DFT results

We ran harmonic transition-state theory on rev-vdW-DF2 on dissociation of adsorbed N$_{2}$H$_{4}$ into 2 adsorbed NH$_{2}$ on Ru(0001) at an O precoverage of 11.8 nm⁻² (in-plane cell area 1.02 nm²) (remark: this method missed its lab check on clean surfaces' barriers; the layer rearranges into a higher form than its reference, and a lower one may exist) and found that its log10 of the rate constant of the forward reaction in s⁻¹ at 200 °C is 3.4, its log10 of the rate constant of the forward reaction in s⁻¹ at 300 °C is 5.0, its log10 of the rate constant of the forward reaction in s⁻¹ at 400 °C is 6.2 and its log10 k$_{b}$ (s⁻¹ per site, unit coverages) at 300 °C is -1.9.
We ran harmonic transition-state theory on rev-vdW-DF2 on MoOCl$_{3}$* + AlH$_{3}$* → AlH$_{3}$Cl* + MoOCl$_{2}$* on Mo(110) (remark: this method missed its lab check on barriers; only an estimate, as no saddle converged; further bonds break past the saddle) and found that its log10 of the forward rate constant in s⁻¹ at 200 °C, per site at unit coverages is 3.6, its log10 of the forward rate constant in s⁻¹ at 300 °C, per site at unit coverages is 5.1 and its log10 of the forward rate constant in s⁻¹ at 400 °C, per site at unit coverages is 6.2.